Calculated properties

Formula	Symmetry	Case	Functional	Result
hexagonal Mg2WB6	P6/mmm	+2% biaxial strain parallel to (0001)	r2SCAN	density of states within about 0.2 eV of the Fermi level 0.240 states/eV per atom
hexagonal ZrN	P6_3/mmc	-	rev-vdW-DF2	density of states within about 0.2 eV of the Fermi level 0.275 states/eV per atom
hexagonal Mg3Au	P6_3/mmc	+1.6% biaxial strain parallel to (0001)	PBE	density of states within about 0.2 eV of the Fermi level 0.323 states/eV per atom; energy relative to the unstrained cell 4.588 meV/atom; mean in-plane stress, positive in tension 2.165 GPa
Li3Mg2Bi2	C2/m	-	vdW-DF	density of states within about 0.2 eV of the Fermi level 0.322 states/eV per atom